Computed values

formula & symmetry & case & functional & remark & result \\
\hline
process e⁻ + Ta(SiH$_3$)Cl$_4$ → TaCl$_4$⁻ + SiH$_3$ (DEA, gas phase) & - & - & CCSD(T)//ωB97X-D3(BJ) & not checked against measurements; a ground state's spin is unsure & minimum energy thermochemically required for the reaction at 0 K 0.09 eV \\
a-InGaZnO$_4$ (6.9 OH/nm²) & - & band of the Al-O stretch of OH bonded to Al (mixed with the skeletal bend at Ga bonded to five O; the lower in wavenumber of 2 such; one mode per cell) at the reacting site after the step O-AlMe(OiPr)* + H2O → O-Al(OH)(OiPr)* + CH4 (earlier: AlMe2(OiPr) monomer binds at O-H and loses Me as CH4), 1.2 nm² cell & r²SCAN+rVV10 & one small patch, and a learned potential made the glass; the product may have lower forms & average interatomic distance in the bonds that stretch 1.704 angstrom; bond-parallel Cartesian force constant k$_∥$ between the two bonded atoms 23.3 eV/Å²; share of the assigned vibration in the band 36 % \\
reaction Al(CH3)2(Cp)* → Al(CH$_3$)$_2$* + (Cp)* on Al/Ru-terminated RuAl(110) & - & - & r²SCAN+rVV10//rev-vdW-DF2 & the same calculation in rev-vdW-DF2 missed its lab check; the slab's lower magnetic state isn't used; further bonds break past the saddle & apparent activation energy relative to the gas-phase reactant -3.01 eV \\
amorphous indium-zinc oxide (2:1 In:Zn) & - & In atom (bonded to 5 O; 3.55 Å from the defect) at interstitial H (charge +1; as a hydroxyl; nearest metals Zn at 2.4 Å, In at 2.8 Å, In at 2.8 Å, In at 2.9 Å and In at 3.2 Å) & HSE06 on r²SCAN geometries & such values missed their lab check, which had only other elements; a learned potential made the glass & C_Q (e²qQ/h) of ¹¹⁵In 118 MHz \\
the aqueous equilibrium [Ce(H2O)9]⁴⁺ + C5H7O2⁻ ⇌ [Ce(C5H7O2)(H2O)6]³⁺ + 3 H2O & - & ligand, in any protonation state: acetylacetonate & ωB97M-V/C-PCM//B3LYP-D4 with no outer waters & the same calculation in ωB97M-V/SMD missed its lab check & log₁₀ K$_{bind}$ (25 °C) 37.2 \\
NbP (niobium phosphide) & I4$_1$md & freestanding NW (wire axis ∥ [100], D = 1.21 nm), 24 atoms per repeat, as Nb12P12 & PBEsol on rescaled r²SCAN geometries & functionals differ widely on its moments & maximum atomic magnetic moment 0.43 Bohr magnetons; algebraically smallest magnetic moment on any atom (largest moment defined as positive) -0.15 Bohr magnetons; sum of local magnetic moments per 24-atom cell 0.74 Bohr magnetons \\
aqueous oxidation of the Si-Ge bond of SiH-Ge at a corner of a ten-atom cage cut from silicon and capped with H, as on a (111) face, with Si elsewhere (a cluster model of SiGe) by peracetic acid & - & 3 further explicit waters, etchant at 1 mol/L, one-step oxidation & r²SCAN-D4/SMD//B3LYP-D4 & this method missed its lab check & relative Gibbs energy of the pre-reactive complex (25 °C, separated reactants as zero) 25.4 kJ mol⁻¹; ΔG‡ (separated-reactant reference), Si-O and Ge-O formation with Si-Ge and O-O rupture and H transfer, 25 °C 79.8 kJ mol⁻¹; ΔG of the product complex vs. separated reactants (25 °C) -360.6 kJ mol⁻¹ \\
β-silicon nitride & - & substitutional Ir impurity at the Si site, charge 0, spin 1/2, about Cs symmetry & PBEsol on HSE06 geometries & - & total iridium spin population 0.51 electrons; total nitrogen spin population 0.42 electrons; total silicon spin population 0.07 electrons \\
Ge & Fd-3m & interstitial He at the Lomer edge dislocation, Burgers vector 1/2⟨110⟩, line along ⟨110⟩, glide plane (001), core structure: 5/7 ring, one defect per 16.1 Å of line & HSE06 on r²SCAN geometries & not checked against measurements; an electronic state is unsure; the crystal between the cell's cores is strongly sheared & most stable charge state at the dislocation core with the Fermi level 12% of the way up the gap 0.00 e; stable q (bulk site, E$_F$ 12% of the way from VBM to CBM) 0.00 e \\
amorphous In-Ga oxide (In:Ga = 1:5) & - & Ga atom (neighbours O at 1.85, 1.91, 1.92, 1.93 and 2.11 Å; nearest metal Ga at 2.82 Å; 4.23 Å from the defect) at an O vacancy (charge +1; the missing O was bonded to 1 In and 2 Ga; nearest metals In at 2.1 Å, Ga at 2.2 Å, Ga at 2.4 Å, Ga at 2.8 Å and Ga at 2.8 Å) & LAK on r²SCAN geometries & not checked against measurements; a learned potential made the glass; the isotropic part lacks core polarization; this form is never the stable one in HSE06 & isotropic hyperfine parameter for ⁶⁹Ga 42.7 MHz; smallest-magnitude principal value of the ⁶⁹Ga hyperfine tensor 41.1 MHz; intermediate-magnitude ⁶⁹Ga A-tensor principal component 41.3 MHz; largest-magnitude ⁶⁹Ga A-tensor principal component 45.5 MHz \\
amorphous InGa$_3$Zn$_2$O$_8$ capped with amorphous Al$_2$O$_3$ & - & O atom (bonded to 2 Ga at 1.79 to 1.93 Å and 1 In at 2.15 Å; 4.6 Å from the defect's centre; 4.6 Å into the amorphous InGa3Zn2O8 from the interface) at an O vacancy (charge 0; 6.5 Å into the amorphous InGa3Zn2O8 from the interface) in a stack & PBEsol ΔSCF on HSE06 geometries & atoms' shifts narrowly missed their lab check; one small model of the interface; not converged with the cell's size & O 1s core-level shift relative to the same atom in the defect-free structure -0.12 eV; O 1s binding-energy shift excluding final-state screening, vs. the same atom with no defect -0.25 eV \\
HfO$_2$ (hafnium oxide) & - & PKA on the O sublattice, monoclinic baddeleyite structure, axes a < b < c, β = 99°, bonded to 4 Hf, 192-atom cell at 0 K, kicked along [-0.2 -0.29 -1], 33° from pointing at a bonded neighbour, on a line that passes 0.9 Å from the O atom 2.5 Å ahead, one trajectory after a recoil of 42.8 eV & r²SCAN molecular dynamics & - & time of maximum potential energy 85.9 fs; PKA displacement at the potential energy maximum 4.03 angstrom; minimum Hf–Hf distance reached in the cell 3.00 angstrom; minimum Hf–O distance reached in the cell 1.41 angstrom; minimum O–O distance reached in the cell 1.08 angstrom \\
a 5-atom Nb cluster on Pt(111) & - & lowest form found, unreacted with the surface & r²SCAN+rVV10 & this method missed its lab check; the program warned about an electronic state & energy released per atom when isolated adatoms aggregate into the cluster (positive if exothermic) -0.46 eV; detachment energy of one atom to an isolated adatom -0.41 eV; energy per metal atom referenced to the bulk phase of the metal 0.22 eV; binding energy per atom relative to free atoms (positive = bound) 6.54 eV; fragmentation energy into adsorbed clusters of 3 and 2 atoms 0.09 eV \\
galena (lead sulfide) & Fm-3m & substitutional Cu impurity at the Pb site & r²SCAN+rVV10 & - & r$_{min}$(Cu–S), charge state q = -1 2.27 angstrom; Cu off-site displacement, q = -1 1.34 angstrom \\
short-circuited Mo(110)/Hf$_{0.5}$Zr$_{0.5}$O$_2$(001)/Mo(110) capacitor with a polar Pca2_1 film & - & 8 cation planes thick, ordered alloy, bcc Mo strained to fit the film, abrupt single-domain model, polarization counted from cubic fluorite, with Zn in place of all the outermost cations and 1 O removed for each outermost cation at its top interface, polarized away from the top interface, at the interface that the polarization points away from & r²SCAN+rVV10 & not checked against measurements; the film reconstructed here & d(outermost film cations–first electrode plane) 2.21 angstrom; buckling of the first electrode layer 0.59 angstrom; σ$_{Bader}$ (electrode half next to the interface) 4.32 e/nm² \\
isolated Li atom on suspended defect-free single-layer 2H-WSe$_2$, strained 2% biaxially in tension & - & - & RPBE on r²SCAN+rVV10 geometries & not checked against measurements & energy barrier for passing through the monolayer from the landing site 2.66 eV \\
isolated slab with 5 metal-atom layers built from bulk non-polar Pbcn ZrO$_2$ in the (111) orientation & - & indexed on a 5.0 × 5.6 × 5.2 Å cell, with 4 H2O taken up on each face per 48 Å² cell & LDA on r²SCAN+rVV10 geometries & the same calculation in r2SCAN+rVV10 missed its lab check; the Pbcn crystal isn't quite a minimum; the bare film is only metastable & average adsorption energy E$_{ads}$ per H$_2$O molecule, referenced to the clean slab (negative if favourable) -1.579 eV \\
diamond cubic silicon & - & Mn-Au pair ($\mathrm{Mn_{i}}$–$\mathrm{Au_{Si}}$), net spin 4 μB at charge 0 and 5 μB at charge -1 & HISS & such barriers missed their lab check, and real ones can be far lower & classical electron trapping barrier from configuration-coordinate potential energy curves, defect charge 0 before capture 0.40 eV; E$_b$ (Marcus), electron capture, q = 0 0.28 eV; Marcus hole-capture barrier, q = -1 1.88 eV \\
amorphous-phase La$_2$Hf$_2$O$_7$ & - & reaction Hf-O + H2 → Hf-H + H-O of one molecule with one Hf-O bond, at one 1.98 Å bond picked for a low transition state, with the attacked Hf bonded to 6 O, and the leaving O to 1 Hf and 2 La at angles of 106° and 128° to the bond & transition-state theory on r²SCAN+rVV10 & not checked against measurements; a learned potential made the glass; other bonds change too; may be several orders of magnitude too high; the search is unsure in glasses with a metal; rough, as the saddle's unstable mode wasn't resolved; the attacked bond doesn't fully break; no tunnelling or back reaction & intrinsic rate constant at 25 °C with the molecule in place at the bond (log10 of the value in s⁻¹) 1.1 \\
wurtzite ZnO & P63mc & Ag on Zn's site next to a vacancy of Zn, charge -2, spin 1/2, about Cs symmetry, nucleus: Zn with 4 O at 1.89 to 2.00 Å, 2.96 Å from the atom with the most spin, mean of 2 alike & HSE06 hybrid DFT & - & ⁶⁷Zn quadrupolar coupling constant C$_Q$ -16.4 MHz; nuclear quadrupole coupling asymmetry η 0.18; integrated spin magnetization in the atom's Voronoi volume 0.003 electrons; s-orbital spin population in the atom's PAW sphere -0.001 electrons; N$_p$↑ − N$_p$↓ in the atom's PAW sphere -0.001 electrons; N$_d$↑ − N$_d$↓ in the atom's PAW sphere 0.003 electrons \\
TaAs (tantalum arsenide) & I4$_1$md & free-standing (001) nanofilm (thickness 4.1 nm), 28 atomic layers, unlike faces with the top one Ta-terminated & r2SCAN meta-GGA & not checked against measurements; the relaxation wasn't fully converged; magnetic here, unlike the bulk, perhaps spuriously & E − E$_{bulk}$ per atom at 0 K 0.117 eV atom⁻¹; surface excess energy based on nominal area at 0 K 2.21 J/m^2 \\
acidic Al–N hydrolysis (cluster: Al(NH$_2$)$_2$(NH$_3$)-NHAl(NH$_2$)$_2$(NH$_3$), model for: AlN, etchant: aq. H$_3$O⁺) & - & 3 further explicit waters, etchant at 1 mol/L, hydrolysis & ωB97M-V/SMD//B3LYP-D4 & this method missed its lab check; the metal has fewer neighbors than in many solids, so may react far more easily than its film; the metal may hold too few waters; ωB97M-V's barriers on metals are below measured ones; forms with a further bridge, which can be much lower, were left out & Gibbs free energy barrier at 25 °C (largest rise from the reactants or any preceding minimum) 53.8 kJ mol⁻¹; log10 of the pseudo-first-order Eyring rate constant per bond in s⁻¹ at 25 °C and 1 mol/L etchant 3.4 \\
In$_2$O$_3$ with an amorphous structure & - & In atom (neighbours O at 2.05, 2.12, 2.16, 2.18 and 2.20 Å; nearest metal In at 3.17 Å; 2.13 Å from the defect) at an O vacancy (charge +2; the missing O was bonded to 4 In; nearest metals In at 2.1 Å, In at 2.1 Å, In at 2.6 Å, In at 3.0 Å and In at 3.5 Å) & r²SCAN ΔSCF & not checked against measurements; a learned potential made the glass; without the cell's charged background, about 0.2 eV higher per unit of positive charge & In 3d XPS binding energy shift vs. the mean over In atoms in the defect-free film 0.12 eV \\
amorphous mixed oxide of indium, gallium and zinc in the atomic proportions 1:3:2 & - & O atom (bonded to 2 Ga and 1 Zn; 3.56 Å from the defect) at an O vacancy holding one H (charge -1; as H on metal; the missing O was bonded to 2 Ga and 2 Zn; nearest metals Ga at 1.8 Å, Zn at 2.2 Å, Ga at 2.4 Å, Zn at 3.3 Å and Ga at 3.6 Å) & r2SCAN meta-GGA & such values missed their lab check; a learned potential made the glass; metals trap two of the electrons, and in HSE06 such forms are almost never as stable as charge +1 & ¹⁷O quadrupolar coupling constant C_Q -2.62 MHz; asymmetry parameter of the nuclear quadrupole interaction 0.88 \\
α-cristobalite SiO2(101) with 4.9 single silanols per nm² & - & reaction O-AlMe(OiPr)* + H2O → O-AlMe(OH)* + iPrOH (co-reactant's ligand exchange; following O-H* + AlMe2(OiPr) → O-AlMe(OiPr)* + CH4; the grafted Al is bonded to one O and one OH of the surface), 1.63 nm² cell & HSE06-D3(BJ)//r²SCAN+rVV10 with a CCSD(T) cluster correction & not checked against measurements; includes a rearrangement of the surface & ΔE$_{ads}$ of the pre-reaction complex (negative when bound) -0.95 eV \\
C (carbon) & Fd-3m & substitutional Ag atom, charge 0, spin 3/2, about Td symmetry, nucleus: C with 4 C at 1.52 to 1.54 Å, 5.06 Å from the atom with the most spin, mean of 12 alike & HSE06 hybrid DFT & - & isotropic ¹³C hyperfine coupling constant 2.13 MHz; dipolar part of the ¹³C hyperfine interaction, (A∥ − A$_{iso}$)/2 0.46 MHz; integrated spin magnetization in the atom's Voronoi volume 0.008 electrons; s-orbital spin population in the atom's PAW sphere 0.001 electrons; N$_p$↑ − N$_p$↓ in the atom's PAW sphere 0.005 electrons \\
thermal ALD of CoSi on Co/Si-terminated CoSi(100) from CoCp2, then Si2Cl6, then H2 & - & doses: 10 Pa for 2 s then 100 Pa for 10 s then 100 Pa for 10 s, with 5 s purges & a mean-field microkinetic model on r²SCAN+rVV10//rev-vdW-DF2 (worse than guessing on published processes) & this model missed its lab check; growth from the precursor alone may be false; the model has no sink for the precursor's carbon, so any that stays limits growth; no sign that the precursor is stable; some by-products' volatility is assumed; the slab's lower magnetic state isn't used & high-temperature end of the ALD window for a scan from 50 to 400 °C 400 °C \\
polar orthorhombic HfO$_2$ (space group Pca2_1) with 6.25% of the cations replaced by Y and 3.12% by W & - & stress-free, one quasi-random Hf29Y2WO64 cell & r²SCAN+rVV10 & not checked against measurements & Hill-averaged bulk modulus 218 GPa; G$_{VRH}$ 115 GPa \\
interstitial-type O defect near the boundary of non-crystalline Al$_2$O$_3$ on non-crystalline InGaZnO$_4$ & - & 1.5 Å into the amorphous InGaZnO4 from interface 2, bonded to 1 Al + 1 O at charge 0, bonded to 1 Al + 2 In at charge -2 & HSE06 hybrid DFT & one site in one model & net magnetic moment (spin only) in charge state -1 1 Bohr magnetons; shortest bond length of the O atom, to Al, charge state -1 1.861 angstrom; intrinsic atomic orbital (IAO) partial charge of O in charge state -1 -0.60 e; Hirshfeld spin moment of the O atom carrying the most spin, charge state -1 0.66 Bohr magnetons \\
TiN(001)/monoclinic HfO$_2$(010)/TiN(001) capacitor with excess oxygen (3.7 atoms/nm²) & - & added N atom (bonded to 1 Ti at 1.84 Å and 3 Hf at 2.18 to 2.63 Å; 2.1 Å into the monoclinic HfO2(010) from the electrode's outer plane) at N on O's site (2.1 Å into the monoclinic HfO2(010) from the electrode's outer plane) in a stack & r2SCAN meta-GGA & one small model of the interface & Bader charge on N in the ground state -1.63 e; electron gain Δn at the core-hole site (bands within ~1 eV of E$_F$) 0.00 \\
incoming N atom adsorbed on Ru(0001) with 2.9 CH$_2$CHCH$_2$ per nm² already on the surface & - & 1.02 nm² cell & rev-vdW-DF2 & this method missed its lab check on clean surfaces & E$_f$ (vs. NH$_3$(g), H$_2$(g)) -0.36 eV; adsorption energy penalty vs. the clean surface (positive = weaker binding) 0.01 eV \\
bilayer of GaSe-type Ga2SeTe (Te-Ga-Ga-Se from the bottom) on ZrSe2 with its upper layer shifted 5/6 of the cell's long diagonal from AbC CbbC stacking & - & sites lettered from the bottom, anions in capitals, strained to a common lattice, AbC AccA is at 1/3 & r²SCAN+rVV10 & not checked against measurements; rough, as the gap is nearly or fully closed & energy relative to AbC AccA stacking 54.08 meV per unit cell; vdW gap d$_{vdW}$ (atomic plane to atomic plane) 3.697 angstrom; potential step ΔV (upper minus lower vacuum) -193.5 mV \\